Within PET-OMAD-S+D3(BJ) (machine-learned potential), a 2D slab of Bi₃SbSe₃Te₃ (#6) (2-layer slab) is found to have a cleavage energy of 0.69 J m-2.
the InGa₂As₃(100) surface (#44) (film 10.2 angstroms in thickness) was studied in PBE+D3(BJ), where its conduction band minimum below the vacuum level equals 4.05 eV.
Hf₂ZrSe₆ (#12) was studied in PBE+D3(BJ), where its mean spacing of neighbouring layers equals 6.062 Å.
Within DFT (LDA), the (100) surface of TiNbO4 (Imm2) (3.9 Å film) (remark: doubtful: the average over energy may be far from the value at the Fermi level itself, and can even change the other way) is found to have a DOS within ~0.2 eV of E_F of 0.936 states/eV per atom.
Mg₄Zn₂S₃Te₃ (#8) was studied in DFT-r2SCAN, where its E_f equals -1.09 eV per atom.
Ca3Ag (Pm-3m) was studied in DFT-PBE, where its atomic volume equals 32.4 Å³/atom.
Within HSE06@PBE, a 2D slab of Cd₂HgCl₆ (#12) (2-layer slab) is found to have an ionization potential (IP) of 8.62 eV.
Within DFT-PBE, the wurtzite LiBr(101̄0) surface (film 14.3 angstroms in thickness) is found to have an ionization potential (IP) of 7.06 eV.
A neutral Sr vacancy (V_Sr) in SrIrO₃ (#63) (30-atom supercell) was studied in DFT-PBE, where its mean outward relaxation of the nearest neighbours around the defect equals 0.070 Å and its maximum host-atom displacement Δr_max equals 0.211 Å.
Within DFT-PBEsol, substitutional W on the Nb site (W_Nb) in Li₂TaNbO₆ (#148) (sublattice concentration 1/4) is found to have an a-axis lattice constant of 5.167 Å, a c of 13.73 Å, an avg. dopant–NN distance (6 neighbors) of 1.935 Å and a per-atom volume change ΔV/V_0 of 0.060 %.
GdY (#187) was studied in WC, where its DOS within ~0.4 eV of E_F equals 1.916 states/eV per atom, its degree of spin polarisation around E_F equals -19.97 % and its largest single-site spin moment (m_max) equals 7.171 μB.
K₄PtPd (#166) was studied in r2SCAN+rVV10+SOC, where its m_h* (harmonic average over directions) equals 1.579 mₑ.
Within PBEsol+D3, the (010) surface of LiC (Immm) (12.1 Å film) is found to have an ionization potential (IP) of 6.12 eV.
Within DFT-PBE, a neutral Ta vacancy (V_Ta) in TaNbC (#156) (27-atom supercell) is found to have a DOS within ~0.4 eV of E_F of 0.461 states/eV per atom.
Within DFT-PBEsol, Sr2VReO6 (Fm-3m) is found to have a DOS within ~0.4 eV of E_F of 0.397 states/eV per atom, a degree of spin polarisation around E_F of -6.11 % and a largest single-site spin moment (m_max) of 0.324 μB.
Within DFT-r2SCAN, a neutral B interstitial in B6P (R-3m) (28-atom cell) is found to have a maximum host-atom displacement Δr_max of 0.326 Å.